Simulation summary

1. the reaction cyclo[C(CH2CH3)(SiI2)CHCHCHCH]* → cyclo[C(CH2CH3)(SiI)CHCHCHCH]* + I* on Ni/Si-terminated NiSi(010) (axes b < a < c): r2SCAN+rVV10//rev-vdW-DF2 (remark: the same calculation in rev-vdW-DF2 missed its lab check) forward activation barrier from the adsorbed reactant 0.31 eV
2. the reaction CH3C(CH3)NCH* → CH3C(CH3)N* + CH* on Al-terminated NiAl(100): RPBE//rev-vdW-DF2 (remark: a structure isn't fully relaxed) forward activation barrier from the adsorbed reactant 1.00 eV
3. CHCHCHCHCHCH(a) → CHCHCHCHCHC(a) + H(a) on the Pt(111) facet: rev-vdW-DF2 (remark: this method missed its lab check) forward activation barrier from the adsorbed reactant 0.71 eV
4. Mo((CH₃)₃CN)2(N(CH₃)₂)2* → Mo((CH₃)₃CN)(N(CH₃)₂)2* + (CH₃)₃CN* on Mo(110) at an Si precoverage of 11.4 nm⁻², A = 1.75 nm²: RPBE//rev-vdW-DF2 (remark: the surface itself rearranges; the reactant is unbound in this method, so this means little) forward activation barrier from the adsorbed reactant 0.93 eV